Calculated properties

| Formula | Space group | System | Functional | Remark | Result |
|---|---|---|---|---|---|
| Cs$_3$CuO$_2$ | P4$_1$2$_1$2, no. 92 | - | r²SCAN+U | - | volume 27.4 Å³ per atom |
| MgInGaTe2Se2 | C2 | - | r²SCAN | - | shear modulus 17 GPa; Young's modulus 42 GPa |
| Si$_3$B$_3$O$_9$N | P-6c2, no. 188 | - | r²SCAN | - | bulk modulus 119 GPa |
| Ni-diopside (CaNiSi$_2$O$_6$) | - | temperature: 300 | HSE06 | without scattering by spins | lattice thermal conductivity in its best direction at 300 K by the Boltzmann equation in HSE06 9.80 W/(m K); mean lattice thermal conductivity with one isotope of each element at 300 K by the Boltzmann equation in HSE06 7.06 W/(m K); lattice thermal conductivity along a at 300 K by the Boltzmann equation in HSE06 5.88 W/(m K); lattice thermal conductivity along b at 300 K by the Boltzmann equation in HSE06 5.36 W/(m K); lattice thermal conductivity along c at 300 K by the Boltzmann equation in HSE06 9.60 W/(m K) |
| AlC$_6$As | P6$_3$mc, no. 186 | - | r²SCAN | - | shear modulus 5 GPa; Young's modulus 14 GPa |
| VO(AsO$_4$) | C2, no. 5 | - | r²SCAN | - | net moment 0.00 μB per atom |
| CuHgZnAlS$_4$ | I-4, no. 82 | carriers: electrons | full matrix elements in PBEsol, on HSE06's bands | - | electron mobility from full matrix elements 340 cm²/(V s) |
| WSiO$_5$ | Pnma, no. 62 | - | r²SCAN | - | electronic permittivity 4.13; lowest optical vibration at Γ -35 cm⁻¹; highest vibration at Γ, with the longitudinal shift 1182 cm⁻¹ |
| CaNi3O5 | P21/m | - | r²SCAN | - | volume 9.8 Å³ per atom |
| AlNb$_2$O$_6$ | P4$_2$/mnm, no. 136 | - | r²SCAN | - | calculated Kane energy of the transition across the least direct gap 0.07 eV |
| Cu$_3$Co$_2$AlO$_6$ | C2/m, no. 12 | - | r²SCAN+U | - | volume 9.9 Å³ per atom |
| TlBiTe$_2$ | R3m, no. 160 | - | HSE06+D3 | - | volume 33.4 Å³ per atom |
| CaAl$_3$(NO$_2$)F$_{12}$ | R-3m, no. 166 | - | r²SCAN+rVV10 | - | energy of formation -3.23 eV per atom |
| Ge3SiO8 | Cmmm | - | HSE06 | - | net moment 0.00 μB per atom |
| Li$_2$PdAg | Fm-3m, no. 225 | - | r²SCAN | - | density 6.76 g/cm³; energy above competing phases -3 meV/atom; cohesive energy 2.82 eV/atom; states at Fermi level 0.25 per eV per atom |
| Na$_3$GaVO$_4$ | P3m1, no. 156 | - | r²SCAN | - | mean absorption of a small sphere in water from 700 to 1350 nm 28.9 μm² per μm³; mean absorption of a small sphere in water from 400 to 700 nm 3.7 μm² per μm³ |